| Crystal | System | Functional | Remark | Electronic energy of the singlet relative to the triplet [eV] |
|---|---|---|---|---|
| gaseous ReO2H | name: hydridodioxorhenium | r²SCAN-D4//ωB97X-D3(BJ) | the singlet is spin-contaminated, so the true gap may differ much; a ground state's spin is unsure | 0.08 |
| gaseous MoO(OMe)⁻ | triplet, anion of: methoxooxomolybdenum | ωB97M-V//ωB97X-D3(BJ) | the singlet is spin-contaminated, so the true gap is probably about twice this | 0.39 |
| gaseous MoOClI | name: chloroiodooxomolybdenum | PBE0-D3(BJ)//ωB97X-D3(BJ) | the singlet is spin-contaminated, so the true gap is probably about twice this | 0.29 |
| gaseous Ni(dmap)⁻ | triplet, anion of: (1-dimethylamino-2-propoxo)nickel | ωB97M-V//ωB97X-D3(BJ) | the singlet is spin-contaminated, so the true gap is probably about twice this; a ground state's spin is unsure | 0.14 |
| gaseous TaEtCl2 | name: dichloro(ethyl)tantalum | r²SCAN-D4//ωB97X-D3(BJ) | the singlet is spin-contaminated, so the true gap may differ much; a ground state's spin is unsure | 0.03 |
| gaseous RuO2F⁺ | triplet, cation of: fluorodioxoruthenium | PBE0-D3(BJ)//ωB97X-D3(BJ) | the singlet is spin-contaminated, so the true gap may differ much; a ground state's spin is unsure | 0.09 |
| gaseous Ti(OtBu)⁺ | triplet, rearranged, cation of: (tert-butoxo)titanium | r²SCAN-D4//ωB97X-D3(BJ) | the singlet is spin-contaminated, so the true gap is probably about twice this | 0.39 |
| gaseous ZrF(OH) | name: fluoro(hydroxo)zirconium | PBE0-D3(BJ)//ωB97X-D3(BJ) | the singlet is spin-contaminated, so the true gap may differ much; a ground state's spin is unsure | 0.12 |
| gaseous Ti(NMe2)2 | name: bis(dimethylamido)titanium | PBE0-D3(BJ)//ωB97X-D3(BJ) | the singlet is spin-contaminated, so the true gap is probably about twice this | 0.34 |
| gaseous Sb(NH2) | name: amidoantimony | ωB97M-V//ωB97X-D3(BJ) | the singlet is spin-contaminated, so the true gap may differ much; a ground state's spin is unsure | 0.12 |
| gaseous Sn(OAc)⁻ | triplet, rearranged, anion of: (acetato)tin | PBE0-D3(BJ)//ωB97X-D3(BJ) | the singlet is spin-contaminated, so the true gap is probably about twice this | 0.22 |
| gaseous Sn(SiH3)⁻ | triplet, anion of: (silyl)tin | PBE0-D3(BJ)//ωB97X-D3(BJ) | the singlet is spin-contaminated, so the true gap is probably about twice this | 0.22 |
| gaseous WOCl⁺ | triplet, cation of: chlorooxotungsten | ωB97M-V//ωB97X-D3(BJ) | the singlet is spin-contaminated, so the true gap is probably about twice this | 0.28 |
| gaseous Ru(OMe)3⁺ | triplet, cation of: trimethoxoruthenium | r²SCAN-D4//ωB97X-D3(BJ) | the singlet is spin-contaminated, so the true gap may differ much | 0.21 |
| gaseous NbO(NH2) | name: amidooxoniobium | PBE0-D3(BJ)//ωB97X-D3(BJ) | the singlet is spin-contaminated, so the true gap is probably about twice this | 0.23 |
| gaseous Sb(SH) | name: (sulfanyl)antimony | PBE0-D3(BJ)//ωB97X-D3(BJ) | the singlet is spin-contaminated, so the true gap is probably about twice this | 0.22 |
| gaseous OsF5⁺ | triplet, cation of: osmium pentafluoride | B2GP-PLYP-D3(BJ)//ωB97X-D3(BJ) | the singlet is spin-contaminated, so the true gap is probably about twice this | 0.31 |
| gaseous NiBr⁻ | triplet, anion of: nickel monobromide | r²SCAN-D4//ωB97X-D3(BJ) | the singlet is spin-contaminated, so the true gap is probably about twice this; a ground state's spin is unsure | 0.28 |
| gaseous Ru(PhEt) | name: (ethylbenzene)ruthenium | B2GP-PLYP-D3(BJ)//ωB97X-D3(BJ) | the singlet is spin-contaminated, so the true gap is probably about twice this | 0.32 |
| gaseous ZrCpBr2⁻ | triplet, anion of: dibromo(cyclopentadienyl)zirconium | B2GP-PLYP-D3(BJ)//ωB97X-D3(BJ) | the singlet is spin-contaminated, so the true gap may differ much; a ground state's spin is unsure | 0.10 |
| gaseous ZrEt⁺ | triplet, rearranged, cation of: ethylzirconium | B2GP-PLYP-D3(BJ)//ωB97X-D3(BJ) | the singlet is spin-contaminated, so the true gap is probably about twice this | 0.22 |
| gaseous Mo(MeCp)(CO)⁺ | triplet, cation of: carbonyl(methylcyclopentadienyl)molybdenum | ωB97M-V//ωB97X-D3(BJ) | the singlet is spin-contaminated, so the true gap is probably about twice this | 0.24 |
| gaseous Si(NH3) | name: amminesilicon | r²SCAN-D4//ωB97X-D3(BJ) | the singlet is spin-contaminated, so the true gap is probably about twice this | 0.22 |
| gaseous FeCpMe(CO) | name: carbonyl(cyclopentadienyl)(methyl)iron | r²SCAN-D4//ωB97X-D3(BJ) | the singlet is spin-contaminated, so the true gap is probably about twice this | 0.25 |
| gaseous RuEt⁺ | triplet, rearranged, cation of: ethylruthenium | B2GP-PLYP-D3(BJ)//ωB97X-D3(BJ) | the singlet is spin-contaminated, so the true gap is probably about twice this | 0.36 |
| gaseous Bi(SiH3) | name: (silyl)bismuth | PBE0-D3(BJ)//ωB97X-D3(BJ) | the singlet is spin-contaminated, so the true gap is probably about twice this | 0.30 |
| gaseous NbF2⁺ | triplet, cation of: niobium difluoride | B2GP-PLYP-D3(BJ)//ωB97X-D3(BJ) | the singlet is spin-contaminated, so the true gap is probably about twice this | 0.25 |
| gaseous RhOBr2⁻ | triplet, anion of: dibromooxorhodium | r²SCAN-D4//ωB97X-D3(BJ) | the singlet is spin-contaminated, so the true gap is probably about twice this | 0.27 |
| gaseous IrCl(NH2)⁺ | triplet, cation of: amidochloroiridium | B2GP-PLYP-D3(BJ)//ωB97X-D3(BJ) | the singlet is spin-contaminated, so the true gap is probably about twice this | 0.28 |
| gaseous Mo(EtCp)2 | name: bis(ethylcyclopentadienyl)molybdenum | B2GP-PLYP-D3(BJ)//ωB97X-D3(BJ) | the singlet is spin-contaminated, so the true gap is probably about twice this | 0.26 |
| gaseous Ge(OEt)⁻ | triplet, anion of: ethoxogermanium | ωB97M-V//ωB97X-D3(BJ) | the singlet is spin-contaminated, so the true gap is probably about twice this | 0.18 |
| gaseous Sb(OEt) | name: ethoxoantimony | B2GP-PLYP-D3(BJ)//ωB97X-D3(BJ) | the singlet is spin-contaminated, so the true gap is probably about twice this | 0.28 |